HSE06 on r2SCAN geometries predicts that a Zn atom (bonded to 5 O at 1.92 to 2.13 Å) in melt-quenched amorphous InGaZnO4 (quench rate 270 K/ps) (defect-free, quenched sample 3) (remark: such values missed their lab check; a learned potential made the glass) has a ⁶⁷Zn quadrupole coupling constant (C_Q) of -25.1 MHz. r2SCAN+rVV10 predicts that the reaction OH* + tBuCOOH → O2CtBu* + H2O (tBuCOOH = pivalic acid) on amorphous SiO2 with 4.1 OH per nm² (1.45 nm² cell) (remark: one patch of a glass that a learned potential made; the saddle covers only part of the step; the slab has a lower form) has a q_B(reacting Si, TS) from Bader charge analysis of 3.35 e and a q_B(reacting H, TS) from Bader charge analysis of 0.66 e.